Simulation summary

[HSE06] MnZnSe₂ (space group #115) (remark: not the ground state): magnetic moment = 1.25 μ_B/atom
[LDA] stannite-type CuMn₂InSe₄, biaxial ε∥ = -1.5%, (001) plane: magnetic moment = 0.00 μ_B/atom
[LDA] CoRh₂Ni (space group #119): magnetic moment = 0.55 μ_B/atom
[BEEF-vdW] Co4Ni2Al3In3 (space group I4/mmm): magnetic moment = 0.18 μ_B/atom
[LDA] MoFe₄ (space group #87): magnetic moment = 1.63 μ_B/atom
[r²SCAN+rVV10] VClBr3 (space group Pmn21): magnetic moment = 0.20 μ_B/atom
[TM] LuDyO4 (space group Cm): magnetic moment = 0.83 μ_B/atom
[MS-PBEl] Cu3Au-type Mn₃Ge: magnetic moment = 1.74 μ_B/atom; vs expt.: Mn3Ge (D0_22, I4/mmm): saturation moment per atom 0.23 μB (298 K, composition Mn3.4Ge)